First-principles data

compound	symmetry	case	theory	result
tetragonal Al4Pd5Sc	P4/mmm	-	PET-OMat-S (machine-learned potential)	B0 137 GPa
VPtAl	P63/mmc	on the lattice of MnPtAl	r2SCAN	DOS within ~0.2 eV of EF 0.929 states/eV per atom; electron spin polarization in an energy window around EF 59.77 %; arithmetic mean of the Voigt and Reuss shear moduli 30.65 GPa; E_Hill 86.51 GPa; c11 304.2 GPa; c12 156.7 GPa
rhombohedral KHBr2	R-3m	-	r²SCAN+D3(BJ)	formation enthalpy -1.26 eV per atom
orthorhombic Zn3MgSTe3	Amm2	-	TASK	harmonic mean of the directional hole effective masses 0.396 mₑ